| Compound | Space group | Case | Functional | Result |
|---|---|---|---|---|
| K-Ba-Bi compound KBaBi | F-43m | temperature: 300 | Boltzmann equation in r²SCAN | κl,avg at room temperature (r²SCAN) 2.69 W/m-K; smallest eigenvalue of the κL tensor at room temperature (r2SCAN-BTE) 2.69 W/m-K; anisotropy factor κ_lat(max)/κ_lat(min) at room temperature from the BTE with the r2SCAN meta-GGA 1.00; average relative linewidth ⟨Γ/ω⟩ at room temperature from the r2SCAN phonon Boltzmann equation 1.87 %; r2SCAN BTE coherent share of κ_lat at room temperature 1.24 % |
| Sc3BO6 | Cmc21 | - | r²SCAN+rVV10 | shear modulus G 89 GPa; Young's modulus 229 GPa |